Simulation summary

Task: estimate the PBE result for ZrSn2GeSi2N8 in Pm, no. 6 (uniaxially strained by -4.5% along [001]).
Answer: me* 0.29 m₀

Task: estimate the PBEsol result for ordered Ta0.5Nb0.5O2 in Pmmm, no. 47 (pressure: 9 GPa).
Answer: electronic DOS in a window of about ±0.4 eV centered on the Fermi energy 0.411 states/eV per atom

Task: estimate the PBE result for Cd2Hg2S3Te in P3m1, no. 156 (remark: doubtful).
Answer: second-order elastic constant C44 12.17 GPa, polycrystalline Poisson's ratio ν (Hill average) 0.379, polycrystalline longitudinal sound velocity 3.168 km s⁻¹, transverse acoustic velocity vT in polycrystalline form 1.399 km s⁻¹ and Debye temperature from elastic wave velocities 153.2 K

Q: What does rev-vdW-DF2 give for ordered ZnS0.75Se0.25 in Imm2, no. 44?
A: The ΔEf is -0.49 eV atom⁻¹.